Calculated properties

MACE-MPA-0 (machine-learned potential) gives a neutral vacant Te site (site 1 of 4) in ZnBeTe2 [Cm] (32-atom supercell, elemental reference states) a formation energy E_f of 3.15 eV.
DFT-PBEsol gives a neutral C vacancy (next to 6 Nb) in Zr2Nb2C3 [R-3m] (28-atom cell, from the pure elements) a formation energy E_f of 0.36 eV.
DFT-r2SCAN predicts that a neutral vacant Ge site (site 5 of 6) in Ge5Si2 [Imm2] (28-atom cell, Ge-rich growth conditions) (remark: doubtful) has a formation energy E_f of 2.97 eV.
DFT-PBEsol gives a neutral La vacancy in LaAgCuGe2 [I-4m2] (25-atom cell, from the pure elements) a formation energy E_f of 4.57 eV.